Computed values

Q: What does r2SCAN+rVV10 give for monoclinic NiSi₂Se₅F in C2/m?
A: The heat of formation is -0.8 eV/atom.